First-principles data

We ran r2SCAN+rVV10 on Ti<sub>2</sub>C (100) (Fd-3m) on ThSe (100) (Fm-3m) and found that its work per unit area to separate the interface into two free surfaces is 1.87 J m⁻², its minimum atom–atom distance between film and substrate is 2.55 angstrom and its Φ(Ti<sub>2</sub>C) − Φ(ThSe) is 1.32 eV.
When Co<sub>2</sub>B (110) (I4/mcm) on Fe (111) (Im-3m) is calculated with r2SCAN+rVV10, the work per unit area to separate the interface into two free surfaces is 6.38 J m⁻², the minimum atom–atom distance between film and substrate is 2.28 angstrom and the Φ(Co<sub>2</sub>B) − Φ(Fe) is 1.34 eV.
When the amorphous Al<sub>0.9</sub>Ta<sub>0.1</sub>O<sub>1.6</sub>/single-layer MoS<sub>2</sub> insulator-semiconductor interface is calculated with r2SCAN with hybrid band edges (remark: a learned potential made the glass; this method failed its lab check), the electron injection barrier is 2.095 eV and the hole injection barrier is 2.972 eV.
We ran r2SCAN+rVV10 on MgCu<sub>2</sub> (111) (Fd-3m) on CaAgAs (10-10) (P-62m) (remark: this method failed a lab check: work of separation) and found that its work per unit area to separate the interface into two free surfaces is 2.15 J m⁻².